Calculated properties

| crystal | space group | case | functional | deformation potential constant E1 for electrons [eV] |
|---|---|---|---|---|
| Cd1 Sb4 Zn1 | F222, #22 | temperature: 600, bands: hse06, carriers: electrons, doping: 19 | strained cells' levels (r2SCAN, without spin-orbit coupling) | 3.3 |
| mercury(II) sulfide | C2/c, #15 | temperature: 600, bands: hse06, carriers: electrons, doping: 19 | strained cells' levels (r2SCAN, without spin-orbit coupling) | 1.1 |
| Hf1 I2 | P6₃/mmc, #194 | temperature: 600, bands: hse06, carriers: electrons, doping: 19 | strained cells' levels (r2SCAN, without spin-orbit coupling) | 2.2 |
| Ga2SbP | I-42d | temperature: 900, bands: hse06, carriers: electrons, doping: 19 | strained cells' levels (r2SCAN, without spin-orbit coupling) | 5.0 |
| Cd7 Mg1 Te16 | P4̄, #81 | - | strained cells' levels (r2SCAN, without spin-orbit coupling) | 0.7 |
| Ge2SeS | Pmc21 | temperature: 900, bands: hse06, carriers: electrons, doping: 19 | strained cells' levels (r2SCAN, without spin-orbit coupling) | 3.7 |
| trithorium tetraphosphide | I4̄3d, #220 | temperature: 600, bands: hse06, carriers: electrons, doping: 19 | strained cells' levels (r2SCAN, without spin-orbit coupling) | 4.7 |
| indium(II) sulfide | Pnnm, #58 | temperature: 600, bands: hse06, carriers: electrons, doping: 19 | strained cells' levels (r2SCAN, without spin-orbit coupling) | 3.0 |
| beta-PtI2 | P21/c | - | strained cells' levels (r2SCAN, without spin-orbit coupling) | 0.5 |
| N2 Sr1 Zr1 | R3̄m, #166 | temperature: 300, bands: hse06, carriers: electrons, doping: 19 | strained cells' levels (r2SCAN, without spin-orbit coupling) | 4.6 |
| As1 Bi2 In2 Na2 Sb5 | P2₁/m, #11 | temperature: 600, bands: hse06, carriers: electrons, doping: 19 | strained cells' levels (r2SCAN, without spin-orbit coupling) | 3.2 |
| carbon dioxide | P4₂/mnm, #136 | temperature: 300, bands: hse06, carriers: electrons, doping: 19 | strained cells' levels (r2SCAN, without spin-orbit coupling) | 1.2 |
| Sr2SbI | R-3m | temperature: 900, bands: hse06, carriers: electrons, doping: 19 | strained cells' levels (r2SCAN, without spin-orbit coupling) | 3.3 |
| zinc rhodate spinel | - | temperature: 900, bands: hse06, carriers: electrons, doping: 19 | strained cells' levels (r2SCAN, without spin-orbit coupling) | 3.9 |
| Pb1 S2 Sn1 | P2₁/m, #11 | temperature: 600, bands: hse06, carriers: electrons, doping: 19 | strained cells' levels (r2SCAN, without spin-orbit coupling) | 2.5 |
| O6 Ra1 Rb1 W1 Y1 | F4̄3m, #216 | temperature: 900, bands: hse06, carriers: electrons, doping: 19 | strained cells' levels (r2SCAN, without spin-orbit coupling) | 0.6 |
| S1 Se2 | C2, #5 | temperature: 900, bands: hse06, carriers: electrons, doping: 19 | strained cells' levels (r2SCAN, without spin-orbit coupling) | 3.6 |
| As1 Cd4 P3 Sb4 | C2, #5 | temperature: 600, bands: hse06, carriers: electrons, doping: 19 | strained cells' levels (r2SCAN, without spin-orbit coupling) | 1.0 |
| Cd2 O8 Te3 | P1, #1 | - | strained cells' levels (r2SCAN, without spin-orbit coupling) | 1.4 |
| Cl6 Cu1 Rb2 Sc1 | Fm3̄m, #225 | temperature: 300, bands: hse06, carriers: electrons, doping: 19 | strained cells' levels (r2SCAN, without spin-orbit coupling) | 1.8 |
| Ag1 In1 Si1 Te4 | I4̄, #82 | temperature: 900, bands: hse06, carriers: electrons, doping: 19 | strained cells' levels (r2SCAN, without spin-orbit coupling) | 1.1 |
| Ag1 B2 Cu1 Se4 | P222₁, #17 | - | strained cells' levels (r2SCAN, without spin-orbit coupling) | 2.7 |
| copper tantalum telluride | P4̄3m, #215 | temperature: 600, bands: hse06, carriers: electrons, doping: 19 | strained cells' levels (r2SCAN, without spin-orbit coupling) | 2.0 |
| Al1 As4 Au1 Si2 | I4̄, #82 | temperature: 600, bands: hse06, carriers: electrons, doping: 19 | strained cells' levels (r2SCAN, without spin-orbit coupling) | 7.0 |
| S1 Sc1 Se1 | P1̄, #2 | - | strained cells' levels (r2SCAN, without spin-orbit coupling) | 5.3 |
| Cs4CdGa12Sb6P4 | Cm | - | strained cells' levels (r2SCAN, without spin-orbit coupling) | 2.8 |
| chalcopyrite MgSnAs2 | I-42d | temperature: 600, bands: hse06, carriers: electrons, doping: 19 | strained cells' levels (r2SCAN, without spin-orbit coupling) | 4.6 |
| AgMgGaSe3 | Cm | - | strained cells' levels (r2SCAN, without spin-orbit coupling) | 4.1 |
| Ba1 Cd1 Hg1 Sb2 | Pnma, #62 | temperature: 600, bands: hse06, carriers: electrons, doping: 19 | strained cells' levels (r2SCAN, without spin-orbit coupling) | 3.2 |
| Ag2HfO3 | R3c | temperature: 900, bands: hse06, carriers: electrons, doping: 19 | strained cells' levels (r2SCAN, without spin-orbit coupling) | 4.5 |
| Cd4 In6 Sb12 Te1 | I4̄3m, #217 | temperature: 300, bands: hse06, carriers: electrons, doping: 19 | strained cells' levels (r2SCAN, without spin-orbit coupling) | 2.9 |
| Sb2 Se2 Te1 | R3m, #160 | temperature: 600, bands: hse06, carriers: electrons, doping: 19 | strained cells' levels (r2SCAN, without spin-orbit coupling) | 4.5 |